Calculated properties

Calculations on Ga6AlSb7 (R3m) with PET-MAD-S 1.6 (machine-learned potential) yield a lowest optical phonon frequency at Γ (imaginary shown as negative) of 25.23 1/cm, a lattice thermal conductivity (κ_xx + κ_yy + κ_zz)/3 at room temperature of 33.44 W/m-K, a κ_lat ⊥ c at room temperature of 35.45 W/m-K, a phonon thermal conductivity along the c-axis at room temperature of 29.42 W/m-K and an average κ_L at room temperature (isotopically pure) of 34.13 W/m-K.

With Stillinger-Weber (force field), we obtain for ordered Hg0.75Zn0.25S0.25Te0.75 (R3m) a lowest optical phonon frequency at Γ (imaginary shown as negative) of 52.93 1/cm.

With SevenNet-l3i5 (machine-learned potential), we obtain for BaTiIrGa (F-43m) a lowest optical phonon frequency at Γ (imaginary shown as negative) of 87.18 1/cm.

Calculations on K2Na2ThS4 (C2/m) with r2SCAN meta-GGA yield a lowest optical phonon frequency at Γ (imaginary shown as negative) of 83.50 1/cm, an average ε_∞ of 3.463 and a mean long-wavelength refractive index of 1.861.

With HISS, we obtain for Ta2MoN3 (R32) ([0001] axis strained uniaxially by -1%) a lowest optical phonon frequency at Γ (imaginary shown as negative) of 188.9 1/cm.

Calculations on Hf3RuCN3 (Pm-3m) with GGA-PBEsol yield a lowest optical phonon frequency at Γ (imaginary shown as negative) of -121.0 1/cm.

Calculations on HfNi6Al (P4/mmm) with GGA-PBEsol yield a lowest optical phonon frequency at Γ (imaginary shown as negative) of 129.5 1/cm, a phonon-limited basal-plane resistivity at room temperature of 17.68 μΩ-cm, a c-axis resistivity due to electron-phonon scattering at room temperature of 21.23 μΩ-cm, an e-ph coupling constant of 0.116 and an electronic MFP λ_e (T = 300 K) of 13.95 nm.

Calculations on W2Co3Al (Cmmm) with GGA-PBEsol yield a lowest optical phonon frequency at Γ (imaginary shown as negative) of 69.68 1/cm.

Calculations on LaH2I (R-3m) (+3% shear strain between [11-20] and [1-100]) with r2SCAN+D3(BJ) yield a lowest optical phonon frequency at Γ (imaginary shown as negative) of 35.37 1/cm.

With SevenNet-0 (machine-learned potential), we obtain for Y7InO12 (Pm) a lowest optical phonon frequency at Γ (imaginary shown as negative) of -74.31 1/cm.

With r2SCAN meta-GGA, we obtain for ordered Mg0.25Zn0.75Se (Pm) (in the MgZn3S4 lattice) a lowest optical phonon frequency at Γ (imaginary shown as negative) of 25.21 1/cm, an average ε_∞ of 5.749 and a mean long-wavelength refractive index of 2.398.

Calculations on Cs3TaS2Se2 (Fmm2) (under biaxial strain of +1% in the (001) plane) with r2SCAN meta-GGA yield a lowest optical phonon frequency at Γ (imaginary shown as negative) of 33.57 1/cm.

Calculations on BBr3 (P63/m) (at 4 GPa) with PET-OMAD-S+D3(BJ) (machine-learned potential) yield a lowest optical phonon frequency at Γ (imaginary shown as negative) of 50.50 1/cm.

Calculations on In2S3 (C2/m) with MACE-MPA-0+D3(BJ) (machine-learned potential) yield a lowest optical phonon frequency at Γ (imaginary shown as negative) of 27.31 1/cm.

With rVV10, we obtain for ZrWS3Se (P3m1) a lowest optical phonon frequency at Γ (imaginary shown as negative) of 31.00 1/cm.

Calculations on Li3AgBr4 (I-42m) with GGA-PBEsol yield a lowest optical phonon frequency at Γ (imaginary shown as negative) of 39.70 1/cm, an average ε_∞ of 3.224, a mean long-wavelength refractive index of 1.796 and an extraordinary minus ordinary refractive index of -0.005.